DFT results

SnPo [R3m]
functional: r²SCAN+rVV10 shifted to the HSE06 gap
theoretical absorption onset energy minus bandgap: 0.03 eV
direct absorption edge (α = 10 μm⁻¹): 0.59 eV
absorption coefficient at 589 nm from direct transitions: 120 per μm
ideal solar cell efficiency for a 0.5 μm thick absorber with direct absorption only: 1.2 %

rubidium promethium scandium telluride (Rb3Pm2ScTe6) [C2/m]
functional: r²SCAN+rVV10 shifted to the HSE06 gap
remark: 4f levels left out
theoretical absorption onset energy minus bandgap: 0.68 eV
direct absorption edge (α = 10 μm⁻¹): 2.62 eV
absorption coefficient at 589 nm from direct transitions: 0.00 per μm
ideal solar cell efficiency for a 0.5 μm thick absorber with direct absorption only: 8.8 %